Calculated properties

r2SCAN+rVV10 predicts that SnS2 (space group P-3m1) (1T polytype, in shear on (0001) along [2-1-10], other stresses relaxed) (remark: the indices depend on the axes' setting, which may be turned 180° about c from the usual one) has a small-strain shear modulus of 9.7 GPa. r²SCAN predicts that NbAl3 (space group No. 139) (D0₂₂, ideal shear in the (110)[1-11] system, relaxed (other stresses zero)) has a small-strain shear modulus of 104 GPa. r²SCAN predicts that TaN (space group No. 189) (ε phase, (01-10)[0001] shear, other stress components relaxed) has a small-strain shear modulus of 204 GPa. r²SCAN predicts that NiSi2 (space group Fm-3m) (fluorite-type structure, in shear on (001) along [110], other stresses relaxed) has a small-strain shear modulus of 102 GPa. r²SCAN predicts that NbN (space group Fm-3m) (in shear on (001) along [100], other stresses relaxed) (remark: in r2SCAN the structure is unstable, or nearly so, even before it's strained) has a small-strain shear modulus of 65 GPa.